[HSE06] AuBSe2 (space group No. 122): computed band gap = 1.64 eV
[HSE06] MoRu3Ni2 (space group No. 38), -2% axial strain in the [100] direction (remark: doubtful: the k-mesh, or the interpolation on it, may be too coarse): density of states within about 0.2 eV of the Fermi level = 0.717 states/eV per atom
[PBEsol] Fe2Co2Al (space group No. 166): elastic constant C44 = 86.36 GPa, Poisson's ratio (Hill average) = 0.284, longitudinal speed of sound in a polycrystal = 6.603 km/s, transverse speed of sound in a polycrystal = 3.626 km/s, elastic Debye temperature = 538.7 K
[MS2] GeBiSbTe4, 2D form (remark: doubtful): electron affinity = 4.85 eV
[mBEEF] CaCrF6 (space group No. 166): density of states within about 0.2 eV of the Fermi level = 0.578 states/eV per atom, spin polarisation near the Fermi level = 100 %, largest spin moment on one atom = 2.077 μB
[PET-OMAD-S (machine-learned potential)] BaZnIn (space group C2/m): shear modulus (Hill average) = 19.03 GPa, Young's modulus (Hill average) = 47.73 GPa, Poisson's ratio (Hill average) = 0.254, longitudinal speed of sound in a polycrystal = 3.019 km/s, transverse speed of sound in a polycrystal = 1.734 km/s, elastic Debye temperature = 189.4 K
[PBEsol] Sn2HfS4Se2 (space group No. 12), at the lattice parameters of Sn2PtS4Se2: density of states within about 0.2 eV of the Fermi level = 0.085 states/eV per atom
[WC] Ti4InAs3 (space group No. 194) (remark: doubtful: it includes the strain energy of another functional's geometry): formation energy = -0.71 eV/atom